Calculated properties

Crystal & Symmetry & System & Functional & Remark & Result \\
\hline
fluorine substituting for oxygen in amorphous InGaZnO$_4$ generated with a cooling rate of 3 K/ps & - & oxygen site, original nearest neighbors: Zn 1.97 Å, In 2.10 Å, In 2.27 Å, In 2.45 Å & HSE06 & a learned potential made the glass; not checked against measurements; one site in one model & ΔE for filling V_O with ½F$_2$ (q = 0 → +1, E$_F$ = E$_{CBM}$, negative if favorable) -4.65 eV; ΔE for filling V_O with ½F$_2$ (q = +2 → +1, E$_F$ = E$_{CBM}$, negative if favorable) -4.60 eV \\
wurtzite AlN & - & H interstitial, net magnetization 0 μB (q = +1), 1 μB (q = 0), metastable geometry for q = 0 & HSE06 & one charge is never the lowest (negative U) & mass-weighted atomic displacement between the relaxed +1 and 0 charge states 2.65 amu^½ Å; largest shift in atomic position between the relaxed +1 and 0 charge states 0.37 Å \\
Ta & Im$\bar{3}$m, cubic & Au_Ta at the unstable stacking fault along the 1/2[1$\bar{1}$1] slip path on (110) & RPBE on r2SCAN geometries & not checked against measurements & ΔE$_{seg}$ (site adjacent to the fault plane, nearest position, negative = segregation favored) 0.084 eV; segregation energy at the lowest-energy site near the fault (negative = bound) 0.049 eV \\
non-crystalline In$_2$O$_3$ & - & In atom (bonded to 4 O; to 5 O without the defect; 2.19 Å from the defect) at an O vacancy (charge +2; the missing O was bonded to 4 In; nearest metals In at 2.2 Å, In at 2.3 Å, In at 2.3 Å, In at 2.7 Å and In at 3.6 Å) & r²SCAN & such values missed their lab check, which had only other elements; a learned potential made the glass; includes a lasting rearrangement of the glass; the sign means little, as η is near 1 & QCC C_Q for In-115 -193 MHz; quadrupole asymmetry parameter η 0.96 \\